{"formula": "amorphous multicomponent oxide with In, Ga and Zn cations in a mole ratio of 3:1:1", "case": "In atom (neighbours O at 2.08, 2.08, 2.13, 2.20 and 2.22 Å; nearest metal Ga at 3.18 Å; 4.36 Å from the defect) at an O vacancy (charge +1; the missing O was bonded to 3 In and 1 Ga; nearest metals Ga at 1.7 Å, In at 2.2 Å, In at 2.5 Å, In at 2.9 Å and In at 3.4 Å)", "xc": "HSE06 on r2SCAN geometries", "remark": "a learned potential made the glass; this form is never the stable one in HSE06", "spin-up minus spin-down s-electron count in the atomic PAW sphere [electrons]": 0.002, "p-orbital spin population in the atom's PAW sphere [electrons]": 0.000, "d component of the site-projected spin magnetisation (PAW sphere) [electrons]": 0.000}
{"formula": "amorphous indium gallium oxide with an atomic In:Ga ratio of 1:5", "case": "O atom (neighbours Ga at 1.86 Å (which has 3 O), Ga at 1.90 Å (4 O), Ga at 1.92 Å (4 O); 2.14 Å from the defect) at an O vacancy (charge +1; the missing O was bonded to 1 In and 2 Ga; nearest metals Ga at 1.7 Å, In at 1.9 Å, Ga at 2.3 Å, Ga at 3.2 Å and Ga at 3.4 Å)", "xc": "HSE06 on r2SCAN geometries", "remark": "a learned potential made the glass; this form is never the stable one in HSE06", "spin-up minus spin-down s-electron count in the atomic PAW sphere [electrons]": 0.008, "p-orbital spin population in the atom's PAW sphere [electrons]": 0.054}
{"formula": "amorphous multicomponent oxide with In, Ga and Zn cations in a mole ratio of 2:3:1", "case": "In atom (neighbours O at 2.03, 2.07, 2.07 and 2.13 Å; nearest metal Zn at 3.28 Å; 2.29 Å from the defect) at an O vacancy (charge +1; the missing O was bonded to 3 In; nearest metals In at 1.7 Å, In at 2.2 Å, In at 2.3 Å, Ga at 3.1 Å and Zn at 3.4 Å)", "xc": "LAK on r2SCAN geometries", "remark": "a learned potential made the glass; this form is never the stable one in HSE06", "spin-up minus spin-down s-electron count in the atomic PAW sphere [electrons]": 0.009, "p-orbital spin population in the atom's PAW sphere [electrons]": 0.005, "d component of the site-projected spin magnetisation (PAW sphere) [electrons]": 0.005}
{"formula": "underdense amorphous InGaZnO4 of density 5.53 g/cm³", "case": "In atom (neighbours O at 2.13, 2.13, 2.17, 2.19, 2.24 and 2.25 Å; nearest metal Ga at 3.10 Å; 5.23 Å from the defect) at an O vacancy (charge +1; the missing O was bonded to 1 In, 1 Ga and 1 Zn; nearest metals In at 2.3 Å, Zn at 2.3 Å, Ga at 2.6 Å, Zn at 3.2 Å and Zn at 3.4 Å)", "xc": "r²SCAN", "remark": "a learned potential made the glass; it may ionize in a larger cell", "spin-up minus spin-down s-electron count in the atomic PAW sphere [electrons]": 0.003, "p-orbital spin population in the atom's PAW sphere [electrons]": 0.000, "d component of the site-projected spin magnetisation (PAW sphere) [electrons]": 0.000}
{"formula": "am-Ga2O3", "case": "H atom (neighbours Ga at 1.71 Å (which has 4 O), Ga at 1.92 Å (3 O), Ga at 2.02 Å (5 O); nearest O at 2.31 and 2.40 Å) at an O vacancy holding one H (charge 0; as H on metal; the missing O was bonded to 4 Ga; nearest metals Ga at 1.6 Å, Ga at 2.0 Å, Ga at 2.2 Å, Ga at 2.2 Å and Ga at 3.3 Å)", "xc": "HSE06 on r2SCAN geometries", "remark": "a learned potential made the glass; it may ionize in a larger cell; this form is never the stable one in HSE06", "spin-up minus spin-down s-electron count in the atomic PAW sphere [electrons]": 0.020}
{"formula": "amorphous multicomponent oxide with In, Ga and Zn cations in a mole ratio of 1:3:6", "case": "Zn atom (neighbours O at 1.85, 1.90 and 2.00 Å; H at 1.81 Å; nearest metal Zn at 2.83 Å; 1.81 Å from the defect) at interstitial H (charge 0; as H on metal; nearest metals Zn at 1.8 Å, Zn at 1.8 Å, Zn at 2.1 Å, Zn at 2.4 Å and Ga at 3.0 Å)", "xc": "r²SCAN", "remark": "a learned potential made the glass; the structure isn't a minimum in HSE06; this form is never the stable one in HSE06", "spin-up minus spin-down s-electron count in the atomic PAW sphere [electrons]": -0.005, "p-orbital spin population in the atom's PAW sphere [electrons]": 0.015, "d component of the site-projected spin magnetisation (PAW sphere) [electrons]": 0.040}
{"formula": "amorphous multicomponent oxide with In, Ga and Zn cations in a mole ratio of 1:3:2", "case": "O atom (neighbours Ga at 1.83 Å (which has 4 O), Ga at 1.87 Å (4 O), Zn at 2.02 Å (4 O); 1.45 Å from the defect) at an O vacancy (charge +1; the missing O was bonded to 2 Ga and 1 Zn; nearest metals Ga at 1.6 Å, Zn at 1.9 Å, Ga at 2.5 Å, Ga at 3.0 Å and In at 3.5 Å)", "xc": "r²SCAN", "remark": "a learned potential made the glass; it may ionize in a larger cell; this form is never the stable one in HSE06", "spin-up minus spin-down s-electron count in the atomic PAW sphere [electrons]": 0.012, "p-orbital spin population in the atom's PAW sphere [electrons]": 0.039}
{"formula": "amorphous In-Ga-Zn oxide (In:Ga:Zn = 1:1:2)", "case": "In atom (neighbours O at 2.13, 2.22, 2.24, 2.42 and 2.43 Å; H at 1.88 Å; nearest metal Zn at 3.10 Å; 1.88 Å from the defect) at an O vacancy holding one H (charge 0; as H on metal; the missing O was bonded to 2 In and 2 Zn; nearest metals In at 1.9 Å, Zn at 2.0 Å, Zn at 2.2 Å, In at 2.7 Å and Zn at 3.5 Å)", "xc": "HSE06 on r2SCAN geometries", "remark": "a learned potential made the glass; this form is never the stable one in HSE06", "spin-up minus spin-down s-electron count in the atomic PAW sphere [electrons]": 0.008, "p-orbital spin population in the atom's PAW sphere [electrons]": 0.006, "d component of the site-projected spin magnetisation (PAW sphere) [electrons]": 0.002}
{"formula": "amorphous indium zinc oxide with an atomic In:Zn ratio of 2:1", "case": "Zn atom (neighbours O at 1.94, 1.95, 2.02 and 2.05 Å; H at 1.85 Å; nearest metal Zn at 2.75 Å; 1.85 Å from the defect) at interstitial H (charge 0; as H on metal; nearest metals Zn at 1.8 Å, Zn at 1.9 Å, Zn at 2.4 Å, In at 2.6 Å and In at 2.9 Å)", "xc": "LAK on r2SCAN geometries", "remark": "a learned potential made the glass; the structure isn't a minimum in HSE06; this form is never the stable one in HSE06", "spin-up minus spin-down s-electron count in the atomic PAW sphere [electrons]": -0.012, "p-orbital spin population in the atom's PAW sphere [electrons]": -0.006, "d component of the site-projected spin magnetisation (PAW sphere) [electrons]": 0.058}
{"formula": "amorphous gallium zinc oxide with an atomic Ga:Zn ratio of 5:1", "case": "O atom (neighbours Ga at 1.90 Å (which has 5 O), Ga at 1.91 Å (4 O), Ga at 1.92 Å (4 O); 2.31 Å from the defect) at interstitial H (charge 0; as H on metal; nearest metals Ga at 2.0 Å, Ga at 2.4 Å, Ga at 2.9 Å, Ga at 3.0 Å and Ga at 3.0 Å)", "xc": "r²SCAN", "remark": "a learned potential made the glass; this form is never the stable one in HSE06", "spin-up minus spin-down s-electron count in the atomic PAW sphere [electrons]": 0.008, "p-orbital spin population in the atom's PAW sphere [electrons]": 0.069}
{"formula": "amorphous In-Ga-Zn oxide (In:Ga:Zn = 1:1:4)", "case": "In atom (neighbours O at 2.02, 2.05 and 2.07 Å; nearest metal Zn at 3.10 Å; 1.91 Å from the defect) with the most spin in its sphere at an O vacancy (charge +1; the missing O was bonded to 1 In and 2 Zn; nearest metals Zn at 1.8 Å, In at 1.9 Å, Zn at 1.9 Å, Zn at 2.9 Å and In at 3.0 Å)", "xc": "r²SCAN", "remark": "a learned potential made the glass; this form is never the stable one in HSE06", "spin-up minus spin-down s-electron count in the atomic PAW sphere [electrons]": 0.039, "p-orbital spin population in the atom's PAW sphere [electrons]": 0.058, "d component of the site-projected spin magnetisation (PAW sphere) [electrons]": 0.010}
{"formula": "amorphous multicomponent oxide with In, Ga and Zn cations in a mole ratio of 3:2:1", "case": "In atom (neighbours O at 2.11, 2.14, 2.19, 2.20, 2.21 and 2.38 Å; nearest metal Zn at 2.97 Å; 5.03 Å from the defect) at an O vacancy (charge +1; the missing O was bonded to 2 In and 2 Ga; nearest metals In at 2.1 Å, Ga at 2.3 Å, In at 2.3 Å, Ga at 2.4 Å and In at 3.0 Å)", "xc": "HSE06 on r2SCAN geometries", "remark": "a learned potential made the glass; it may ionize in a larger cell; this form is never the stable one in HSE06", "spin-up minus spin-down s-electron count in the atomic PAW sphere [electrons]": 0.008, "p-orbital spin population in the atom's PAW sphere [electrons]": 0.001, "d component of the site-projected spin magnetisation (PAW sphere) [electrons]": 0.000}
{"formula": "amorphous gallium zinc oxide with an atomic Ga:Zn ratio of 2:1", "case": "Ga atom (neighbours O at 1.82, 1.84 and 1.86 Å; nearest metal Ga at 2.91 Å; 1.68 Å from the defect) with the most spin in its sphere at an O vacancy (charge +1; the missing O was bonded to 2 Ga and 1 Zn; nearest metals Ga at 1.7 Å, Ga at 1.8 Å, Zn at 2.2 Å, Zn at 3.0 Å and Ga at 3.0 Å)", "xc": "LAK on r2SCAN geometries", "remark": "a learned potential made the glass; this form is never the stable one in HSE06", "spin-up minus spin-down s-electron count in the atomic PAW sphere [electrons]": 0.078, "p-orbital spin population in the atom's PAW sphere [electrons]": 0.096, "d component of the site-projected spin magnetisation (PAW sphere) [electrons]": 0.008}
{"formula": "amorphous multicomponent oxide with In, Ga and Zn cations in a mole ratio of 3:1:2", "case": "O atom (neighbours Ga at 1.86 Å (which has 4 O), Zn at 2.06 Å (4 O), In at 2.12 Å (3 O), In at 2.38 Å (6 O); 4.01 Å from the defect) at an O vacancy holding one H (charge 0; as H on metal; the missing O was bonded to 3 In; nearest metals In at 2.0 Å, In at 2.2 Å, In at 2.4 Å, Zn at 3.4 Å and Zn at 3.5 Å)", "xc": "LAK on r2SCAN geometries", "remark": "a learned potential made the glass; it may ionize in a larger cell; this form is never the stable one in HSE06", "spin-up minus spin-down s-electron count in the atomic PAW sphere [electrons]": 0.011, "p-orbital spin population in the atom's PAW sphere [electrons]": 0.057}
{"formula": "amorphous In-Zn oxide (In:Zn = 1:3)", "case": "O atom (neighbours Zn at 1.95 Å (which has 4 O), Zn at 1.99 Å (5 O), Zn at 2.05 Å (4 O), In at 2.31 Å (5 O); H at 2.22 Å; 2.22 Å from the defect) at interstitial H (charge 0; as H on metal; nearest metals Zn at 1.8 Å, Zn at 2.0 Å, In at 2.3 Å, In at 3.0 Å and Zn at 3.1 Å)", "xc": "HSE06 on r2SCAN geometries", "remark": "a learned potential made the glass; the structure isn't a minimum in HSE06; this form is never the stable one in HSE06", "spin-up minus spin-down s-electron count in the atomic PAW sphere [electrons]": 0.007, "p-orbital spin population in the atom's PAW sphere [electrons]": 0.143}
{"formula": "amorphous gallium zinc oxide with an atomic Ga:Zn ratio of 1:1", "case": "Ga atom (neighbours O at 1.82, 1.83, 1.84 and 1.88 Å; nearest metal Zn at 2.99 Å; 4.72 Å from the defect) at an O vacancy (charge +1; the missing O was bonded to 3 Ga; nearest metals Ga at 1.8 Å, Ga at 2.0 Å, Ga at 2.1 Å, Zn at 3.3 Å and Zn at 3.6 Å)", "xc": "LAK on r2SCAN geometries", "remark": "a learned potential made the glass; this form is never the stable one in HSE06", "spin-up minus spin-down s-electron count in the atomic PAW sphere [electrons]": 0.003, "p-orbital spin population in the atom's PAW sphere [electrons]": 0.003, "d component of the site-projected spin magnetisation (PAW sphere) [electrons]": 0.001}
{"formula": "amorphous indium zinc oxide with an atomic In:Zn ratio of 1:2", "case": "O atom (neighbours Zn at 2.05 Å (which has 4 O), In at 2.12 Å (5 O), In at 2.12 Å (6 O), Zn at 2.16 Å (5 O); 2.39 Å from the defect) at an O vacancy holding two H (charge +1; as two H on metals; the missing O was bonded to 2 In and 2 Zn; nearest metals Zn at 1.9 Å, In at 2.1 Å, In at 2.3 Å, Zn at 3.0 Å and Zn at 3.4 Å)", "xc": "HSE06 on r2SCAN geometries", "remark": "a learned potential made the glass; this form is never the stable one in HSE06", "spin-up minus spin-down s-electron count in the atomic PAW sphere [electrons]": 0.004, "p-orbital spin population in the atom's PAW sphere [electrons]": 0.091}
{"formula": "amorphous In-Ga-Zn oxide (In:Ga:Zn = 1:4:1)", "case": "In atom (neighbours O at 2.08, 2.11, 2.17, 2.21, 2.28 and 2.47 Å; nearest metal Zn at 3.15 Å; 5.01 Å from the defect) at an O vacancy (charge +1; the missing O was bonded to 3 Ga; nearest metals Ga at 1.7 Å, Ga at 2.0 Å, Ga at 2.1 Å, Ga at 2.8 Å and Ga at 3.4 Å)", "xc": "r²SCAN", "remark": "a learned potential made the glass; this form is never the stable one in HSE06", "spin-up minus spin-down s-electron count in the atomic PAW sphere [electrons]": 0.006, "p-orbital spin population in the atom's PAW sphere [electrons]": 0.002, "d component of the site-projected spin magnetisation (PAW sphere) [electrons]": 0.001}
{"formula": "amorphous indium gallium oxide with an atomic In:Ga ratio of 1:1", "case": "O atom (neighbours Ga at 1.89 Å (which has 4 O), Ga at 1.91 Å (3 O), Ga at 2.02 Å (5 O); 3.48 Å from the defect) at an O vacancy (charge +1; the missing O was bonded to 3 Ga; nearest metals Ga at 2.0 Å, Ga at 2.0 Å, Ga at 2.4 Å, In at 3.4 Å and Ga at 3.7 Å)", "xc": "HSE06 on r2SCAN geometries", "remark": "a learned potential made the glass; it may ionize in a larger cell; this form is never the stable one in HSE06", "spin-up minus spin-down s-electron count in the atomic PAW sphere [electrons]": 0.006, "p-orbital spin population in the atom's PAW sphere [electrons]": 0.038}
{"formula": "amorphous multicomponent oxide with In, Ga and Zn cations in a mole ratio of 5:1:3", "case": "Zn atom (neighbours O at 1.90, 1.93 and 2.00 Å; nearest metal Zn at 2.94 Å; 2.0 Å from the defect) at an O vacancy (charge +1; the missing O was bonded to 1 Ga and 2 Zn; nearest metals Ga at 1.8 Å, Zn at 2.0 Å, Zn at 2.2 Å, In at 2.9 Å and Ga at 3.4 Å)", "xc": "HSE06 on r2SCAN geometries", "remark": "a learned potential made the glass; this form is never the stable one in HSE06", "spin-up minus spin-down s-electron count in the atomic PAW sphere [electrons]": 0.025, "p-orbital spin population in the atom's PAW sphere [electrons]": 0.033, "d component of the site-projected spin magnetisation (PAW sphere) [electrons]": 0.006}
{"formula": "amorphous gallium zinc oxide with an atomic Ga:Zn ratio of 1:2", "case": "Zn atom (neighbours O at 1.87, 1.91 and 1.92 Å; nearest metal Ga at 2.84 Å; 2.53 Å from the defect) at an O vacancy holding one H (charge 0; as H on metal; the missing O was bonded to 2 Ga and 1 Zn; nearest metals Zn at 1.9 Å, Ga at 2.0 Å, Ga at 2.0 Å, Zn at 2.5 Å and Ga at 3.3 Å)", "xc": "HSE06 on r2SCAN geometries", "remark": "a learned potential made the glass; it may ionize in a larger cell; this form is never the stable one in HSE06", "spin-up minus spin-down s-electron count in the atomic PAW sphere [electrons]": 0.013, "p-orbital spin population in the atom's PAW sphere [electrons]": 0.030, "d component of the site-projected spin magnetisation (PAW sphere) [electrons]": 0.013}
{"formula": "amorphous multicomponent oxide with In, Ga and Zn cations in a mole ratio of 2:1:2", "case": "In atom (neighbours O at 2.08, 2.09, 2.11, 2.28 and 2.31 Å; nearest metal Ga at 3.06 Å; 3.32 Å from the defect) at interstitial H (charge 0; as H on metal; nearest metals Zn at 1.7 Å, Zn at 2.8 Å, Ga at 2.9 Å, In at 3.2 Å and In at 3.3 Å)", "xc": "HSE06 on r2SCAN geometries", "remark": "a learned potential made the glass; the structure isn't a minimum in HSE06; this form is never the stable one in HSE06", "spin-up minus spin-down s-electron count in the atomic PAW sphere [electrons]": -0.001, "p-orbital spin population in the atom's PAW sphere [electrons]": -0.001, "d component of the site-projected spin magnetisation (PAW sphere) [electrons]": 0.000}
{"formula": "amorphous gallium zinc oxide with an atomic Ga:Zn ratio of 1:5", "case": "Ga atom (neighbours O at 1.82, 1.86, 1.86 and 1.91 Å; nearest metal Zn at 2.82 Å; 2.09 Å from the defect) at an O vacancy (charge +1; the missing O was bonded to 2 Ga and 1 Zn; nearest metals Ga at 1.6 Å, Zn at 1.8 Å, Ga at 2.1 Å, Zn at 3.4 Å and Zn at 3.4 Å)", "xc": "r²SCAN", "remark": "a learned potential made the glass; this form is never the stable one in HSE06", "spin-up minus spin-down s-electron count in the atomic PAW sphere [electrons]": -0.002, "p-orbital spin population in the atom's PAW sphere [electrons]": -0.002, "d component of the site-projected spin magnetisation (PAW sphere) [electrons]": 0.000}
{"formula": "amorphous In-Ga-Zn oxide (In:Ga:Zn = 1:2:1)", "case": "Ga atom (neighbours O at 1.83, 1.85 and 1.89 Å; H at 1.60 Å; nearest metal Ga at 3.17 Å; 1.6 Å from the defect) at an O vacancy holding one H (charge 0; as H on metal; the missing O was bonded to 1 In, 2 Ga and 1 Zn; nearest metals Ga at 1.7 Å, In at 1.8 Å, Ga at 2.1 Å, Zn at 2.6 Å and Zn at 3.6 Å)", "xc": "LAK on r2SCAN geometries", "remark": "a learned potential made the glass; this form is never the stable one in HSE06", "spin-up minus spin-down s-electron count in the atomic PAW sphere [electrons]": 0.026, "p-orbital spin population in the atom's PAW sphere [electrons]": 0.038, "d component of the site-projected spin magnetisation (PAW sphere) [electrons]": 0.005}
{"formula": "amorphous In-Ga oxide (In:Ga = 3:1)", "case": "O atom (neighbours Ga at 1.84 Å (which has 3 O), Ga at 1.92 Å (4 O), In at 2.26 Å (6 O); 2.2 Å from the defect) at an O vacancy (charge +1; the missing O was bonded to 1 In and 2 Ga; nearest metals Ga at 1.7 Å, In at 2.1 Å, Ga at 2.1 Å, Ga at 3.2 Å and In at 3.2 Å)", "xc": "r²SCAN", "remark": "a learned potential made the glass; this form is never the stable one in HSE06", "spin-up minus spin-down s-electron count in the atomic PAW sphere [electrons]": 0.006, "p-orbital spin population in the atom's PAW sphere [electrons]": 0.062}
{"formula": "amorphous indium gallium oxide with an atomic In:Ga ratio of 2:1", "case": "O atom (neighbours Ga at 1.86 Å (which has 4 O), In at 2.14 Å (5 O), In at 2.24 Å (7 O), In at 2.26 Å (4 O); 2.97 Å from the defect) at an O vacancy (charge +1; the missing O was bonded to 2 In and 1 Ga; nearest metals In at 1.8 Å, In at 2.1 Å, Ga at 2.6 Å, Ga at 3.2 Å and Ga at 3.4 Å)", "xc": "LAK on r2SCAN geometries", "remark": "a learned potential made the glass; this form is never the stable one in HSE06", "spin-up minus spin-down s-electron count in the atomic PAW sphere [electrons]": 0.005, "p-orbital spin population in the atom's PAW sphere [electrons]": 0.040}
{"formula": "amorphous multicomponent oxide with In, Ga and Zn cations in a mole ratio of 4:1:1", "case": "O atom (neighbours Ga at 1.84 Å (which has 3 O), Zn at 2.00 Å (4 O), Zn at 2.03 Å (4 O), Zn at 2.20 Å (4 O); 2.6 Å from the defect) at an O vacancy (charge +1; the missing O was bonded to 1 In, 1 Ga and 2 Zn; nearest metals Ga at 1.7 Å, Zn at 2.3 Å, In at 2.4 Å, Zn at 2.5 Å and Zn at 3.3 Å)", "xc": "r²SCAN", "remark": "a learned potential made the glass; it may ionize in a larger cell; this form is never the stable one in HSE06", "spin-up minus spin-down s-electron count in the atomic PAW sphere [electrons]": 0.006, "p-orbital spin population in the atom's PAW sphere [electrons]": 0.046}
{"formula": "amorphous multicomponent oxide with In, Ga and Zn cations in a mole ratio of 4:2:3", "case": "In atom (neighbours O at 2.09, 2.12, 2.21, 2.23 and 2.26 Å; H at 2.04 Å; nearest metal Ga at 3.01 Å; 2.04 Å from the defect) at interstitial H (charge 0; as H on metal; nearest metals Zn at 1.8 Å, In at 2.0 Å, Zn at 3.1 Å, In at 3.1 Å and Zn at 3.1 Å)", "xc": "LAK on r2SCAN geometries", "remark": "a learned potential made the glass; the structure isn't a minimum in HSE06; this form is never the stable one in HSE06", "spin-up minus spin-down s-electron count in the atomic PAW sphere [electrons]": -0.001, "p-orbital spin population in the atom's PAW sphere [electrons]": 0.015, "d component of the site-projected spin magnetisation (PAW sphere) [electrons]": 0.015}